DFT results

Within rev-vdW-DF2, MoO(HCl)NCl3 adsorbed on the Mo/N-terminated (001) surface of β-Mo2N (remark: some starts fell apart, so it may be short-lived) is found to have a shortest bond from adsorbate Mo to surface Mo of 2.62 Å, a shortest bond from adsorbate Cl to surface Mo of 2.46 Å, a shortest bond from adsorbate N to surface Mo of 2.03 Å, a shortest bond from adsorbate O to surface Mo of 1.96 Å, a longest Mo-Cl bond length within the adsorbate of 2.78 Å and a Cl-H bond length within the adsorbate of 1.30 Å.
Mo((CH3)3CN)2Cl2 adsorbed on Mo(110) precovered with 6.8 N per nm² (periodic surface cell of 1.75 square nanometres) was studied in rev-vdW-DF2 (remark: the surface itself rearranges; the layer rearranges into a higher form than its reference, and a lower one may exist; it may split as it lands), where its shortest bond from adsorbate Mo to surface Mo equals 2.40 Å, its shortest bond from adsorbate N to surface Mo equals 1.94 Å, its shortest bond from adsorbate Cl to surface Mo equals 2.54 Å, its longest C-C bond length within the adsorbate equals 1.54 Å, its longest Mo-N bond length within the adsorbate equals 1.98 Å and its longest C-N bond length within the adsorbate equals 1.52 Å.